Calculated properties

With r2SCAN+rVV10, we obtain for TaS2 (0001) [P6_3/mmc] deposited on CdSe (111)A [F-43m], lattice match 2 a shortest nearest-neighbor distance across the interface of 2.13 Å. With DFT (r2SCAN), we obtain for amorphous Tb2O3 on GaN (remark: a learned potential made the glass) an insulator density of 7.70 g cm⁻³ and an ε∞ of the gate dielectric of 3.81. Calculations on Sb2TeSe2 (0001) [R3m] deposited on CdS (111)A [F-43m] with r2SCAN+rVV10 yield a work of separation per unit area of 0.372 J/m^2, a shortest nearest-neighbor distance across the interface of 3.19 Å and an interface dipole Δ of -0.603 eV. With DFT (r2SCAN), we obtain for As2 Ca1 P1 in P-1 a formation energy of -0.70 eV per atom. Calculations on Ni3S2 (10-11) [R32] deposited on AgIn5Se8 (001) [P-42m] with r2SCAN+rVV10 yield a shortest nearest-neighbor distance across the interface of 2.37 Å and an interface dipole Δ of -0.0281 eV. With r2SCAN+rVV10, we obtain for P-3m1 Ba5Nb4O15(0001) on P-3m1 BaMg2Sb2(0001) a work of separation per unit area of 0.680 J/m^2, a shortest nearest-neighbor distance across the interface of 2.08 Å and an interface dipole Δ of -2.54 eV. Calculations on Pt3Si (110) [C2/m] deposited on AuSn4 (010) [Ccce] with r2SCAN+rVV10 yield a work of separation per unit area of 1.95 J/m^2, a shortest nearest-neighbor distance across the interface of 2.65 Å and an interfacial contact potential of 1.15 eV. Calculations on monolayer MgI2 stacked on monolayer HfNCl with r2SCAN+rVV10 with HSE06 band edges yield a CBO (top layer relative to the bottom layer) of 1.63 eV. With r2SCAN+rVV10 with HSE06 band edges, we obtain for the HfO2 (001) [Pbca]/SiO2 (001) [P4_12_12] heterointerface a VBO (film relative to the substrate) of 0.244 eV and a CBO (film relative to the substrate) of -1.30 eV. Calculations on the LaSc0.25Ga0.75O3–SrSnO3 heterointerface on SrHf0.5Ge0.5O3(001) with a dielectric-dependent hybrid + spin-orbit coupling yield a VBO (first layer relative to the second layer) of 0.728 eV, a calculated band gap of the first layer of 6.44 eV and a calculated band gap of the second layer of 4.58 eV. Calculations on the KTaO3 (100) [Pm-3m]/Cu2HgGeS4 (001) [I-42m] heterointerface with r2SCAN+rVV10 with HSE06 band edges yield a VBO (film relative to the substrate) of -2.34 eV and a CBO (film relative to the substrate) of 0.00225 eV. With r2SCAN+rVV10, we obtain for Hf3Ge2 (100) [P4/mbm] deposited on TbAs (100) [Fm-3m] a work of separation per unit area of 1.75 J/m^2, a shortest nearest-neighbor distance across the interface of 2.53 Å and an interfacial contact potential of -0.490 eV. With r2SCAN+rVV10, we obtain for CdF2 (111) [Fm-3m] deposited on Si (111) [Fd-3m] a shortest nearest-neighbor distance across the interface of 1.68 Å. With r2SCAN+rVV10 with HSE06 band edges, we obtain for the CdSe (100) [F-43m]/Sr3Ti2O7 (001) [I4/mmm] heterointerface a VBO (film relative to the substrate) of 0.947 eV and a CBO (film relative to the substrate) of -1.12 eV. Calculations on InSe (0001) [P6_3/mmc] covered by CrSb (0001) [P6_3/mmc] with r2SCAN+rVV10 with HSE06 band edges (remark: this method failed a lab check: a barrier's change between two metals on one substrate) yield an electron Schottky barrier of 0.779 eV and a hole Schottky barrier of 0.343 eV. With r2SCAN+rVV10, we obtain for SnO2 (110) [P4_2/mnm] deposited on Ca2SnO4 (101) [Pbam] a work of separation per unit area of 1.30 J/m^2, a shortest nearest-neighbor distance across the interface of 1.99 Å and an interface dipole Δ of 1.23 eV. Calculations on Cu (100) [Fm-3m] deposited on Cu2MgSiS4 (010) [Pmn2_1] with r2SCAN+rVV10 (remark: this method failed a lab check: work of separation) yield a work of separation per unit area of 1.15 J/m^2. With r2SCAN+rVV10 with HSE06 band edges, we obtain for Pnma MgB4(001) on P21/c As2S3(010) a VBO (film relative to the substrate) of 1.69 eV and a CBO (film relative to the substrate) of -0.338 eV. Calculations on I4mm BaSrTi2O6(100) [perovskite (110)] on Fm-3m Mg2Si(110) with r2SCAN+rVV10 with HSE06 band edges yield a VBO (film relative to the substrate) of -3.17 eV and a CBO (film relative to the substrate) of -0.399 eV. With r2SCAN+rVV10, we obtain for SiC (110) [F-43m] deposited on Ba2BiSbO6 (11-20) [R-3], lattice match 2 a work of separation per unit area of 2.02 J/m^2, a shortest nearest-neighbor distance across the interface of 1.64 Å and an interface dipole Δ of 0.977 eV. With r2SCAN+rVV10, we obtain for Pm-3m LaCd(110) on P63/mmc InSe(0001), fit 2 a shortest nearest-neighbor distance across the interface of 2.67 Å and an interface dipole Δ of -1.72 eV. With r2SCAN+rVV10 with HSE06 band edges, we obtain for the SnS (100) [Pnma]/CsH (100) [Fm-3m] heterointerface, lattice match 3 a VBO (film relative to the substrate) of -0.0736 eV and a CBO (film relative to the substrate) of -2.07 eV. With r2SCAN+rVV10 with HSE06 band edges, we obtain for HfSe2 monolayer contacted by Au (111) (remark: this method failed a lab check: a barrier's change between two contacts, against spectra) an electron Schottky barrier of 0.256 eV and a hole Schottky barrier of 0.880 eV. Calculations on PtP2 (100) [Pa-3] covered by Ca (100) [Fm-3m] with r2SCAN+rVV10 with HSE06 band edges (remark: this method failed a lab check: a barrier's change between two metals on one substrate) yield an electron Schottky barrier of 1.19 eV and a hole Schottky barrier of 0.572 eV.